Calculated properties

- oxygen interstitial at the coincident-site interface joining B20 CoSi(001) to the Ti-terminated TiN(111) face, areal solute density 1/1.15 nm⁻², commensurate 6:15 surface cells, θ = 0°, ε(TiN) = 1.5%, -2.4%: r²SCAN (remark: not checked against measurements; an idealized interface, with no sites tried inside the TiN; may not be fully relaxed; the host has moments that may be an artifact; the interface was relaxed in a higher electronic state; the conductor would break within itself first) E$_{seg}$^FS, interstitial solute from bulk CoSi to the CoSi fracture surface (negative = bound) -4.05 eV
- interstitial O at the coincidence interface of B20 CoSi(001) with two sheets of graphene, one solute atom per 0.77 nm², matched at 4:15 surface cells, rotated by 15°, graphene strained by 0.8% and -3%: r2SCAN+rVV10 (remark: not checked against measurements; an idealized interface, with no sites tried inside the graphene; may not be fully relaxed; the host has moments that may be an artifact; the interface was relaxed in a higher electronic state) free-surface segregation energy from an interstitial site in bulk CoSi (negative if bound) (solute on the graphene fracture surface) 0.06 eV
- interstitial N at the coincidence interface of B20 CoSi(001) with O-terminated α-quartz SiO2(0001), areal solute density 1/1.54 nm⁻², commensurate 8:7 surface cells, θ = 0°, ε(SiO$_2$) = 2.9%, 1.8%: r²SCAN (remark: not checked against measurements; an idealized interface, with no sites tried inside the SiO2; the partner has distorted; the host has moments that may be an artifact; the interface was relaxed in a higher electronic state; the conductor would break within itself first; the fracture surfaces are metastable; the bare oxygen-rich face may have a lower form) E$_{seg}$^FS, interstitial solute from bulk CoSi to the CoSi fracture surface (negative = bound) -3.55 eV